First-principles data

hafnium zirconium vanadium oxide HfZr2VO8 (P-4m2, no. 115) by optB88-vdW → magnetic moment 0.08 μB per atom